Calculated properties

monoclinic O4PtSn (P2/m) was studied in r2SCAN meta-GGA, where its lattice constant a equals 4.623 Å, its lattice constant b equals 3.197 Å and its lattice constant c equals 4.665 Å. Heusler Fe2GeMn was studied in DFT (PBEsol), where its lattice constant a equals 5.614 Å, its density equals 8.982 g/cm³, its mean distance to the nearest neighbour equals 2.431 Å and its shortest distance between two atoms equals 2.431 Å. Mercury-site aluminum (Al(Hg)) (site 1 of 3) in triclinic Cd3Hg3MgS7 (P1) (1 in 6) was studied in r2SCAN meta-GGA, where its lattice constant a equals 4.149 Å, its lattice constant b equals 9.253 Å, its lattice constant c equals 10.10 Å, its mean distance from the doped site to its 4 nearest neighbours equals 2.289 Å and its change in volume per atom equals -0.920 %. MgFeIr2 (Fm-3m) was studied in DFT (PBEsol), where its lattice constant a equals 6.032 Å, its density equals 14.06 g/cm³, its mean distance to the nearest neighbour equals 2.612 Å and its shortest distance between two atoms equals 2.612 Å. Nitrogen-site carbon (C(N)) (site 1 of 2) in hexagonal Hf4N3Si (P63/mmc) (1 in 18) was studied in r2SCAN meta-GGA, where its lattice constant a equals 3.206 Å, its lattice constant c equals 23.75 Å, its mean distance from the doped site to its 6 nearest neighbours equals 2.259 Å and its change in volume per atom equals 0.249 %. cubic boron arsenide (F-43m) was studied in r2SCAN meta-GGA, where its lattice constant a equals 4.784 Å. Experiment gives BAs (F-43m) a = 4.777 Å (cubic, 298 K). Within r2SCAN+rVV10, tellurium-site antimony (Sb(Te)) (site 1 of 3) in monoclinic MoSTe3W (Cm) (1 in 12) is found to have a lattice constant a of 6.910 Å, a lattice constant b of 27.48 Å, a lattice constant c of 3.448 Å, a mean distance from the doped site to its 3 nearest neighbours of 2.752 Å and a change in volume per atom of -0.960 %. Within r2SCAN meta-GGA, SrLa2ZrO6 (R3) is found to have a lattice constant a of 6.034 Å and a lattice constant c of 15.25 Å. tetragonal Ag12SnZn3 (P4/mmm) was studied in r2SCAN meta-GGA, where its lattice constant a equals 4.138 Å and its lattice constant c equals 15.94 Å. tetragonal Al4Ca2Ga3Zn (P-4m2) was studied in r2SCAN meta-GGA, where its lattice constant a equals 4.248 Å and its lattice constant c equals 10.94 Å. tetragonal HgKNaTe2 (I-4m2) was studied in r2SCAN meta-GGA, where its lattice constant a equals 4.692 Å and its lattice constant c equals 15.29 Å. tetragonal CoSnTi4 (P4/mcc) was studied in r2SCAN meta-GGA, where its lattice constant a equals 6.209 Å and its lattice constant c equals 5.311 Å.